DFT results

| formula | space group | case | functional | remark | result |
|---|---|---|---|---|---|
| InGa4Al2As7 | R3m | neutral Al-on-As antisite (site 5 of 7), 42-atom cell | r2SCAN+D3(BJ) | doubtful: the moment doesn't fit the electron count, so bands are partly filled on this k-mesh | net spin moment of the cell 0.993 μB; largest spin moment on one atom 0.124 μB |
| Al5Cu | P-3m1 | Au_Cu center, 1/4 substitution | rev-vdW-DF2 | doubtful: it includes the strain energy of another functional's geometry | substitution energy -0.41 eV |